TiF$_4$/C54-TiSi$_2$(001) adsorption system with a bare substrate, molecular adsorption, coverage 0.64 nm⁻² | optB88-vdW (remark: the thin slab distorts; the surface is metastable, as it has a lower form) | shortest F-Ti bond length between adsorbate and surface 1.97 Å